{"compound": "Zr4Co3RuSi4", "space_group": "P-1", "method": "BEEF-vdW", "remark": "doubtful: it includes the strain energy of another functional's geometry", "energy of mixing from ZrCoSi and ZrRuSi in the Cmcm structure [meV/atom]": 0.014}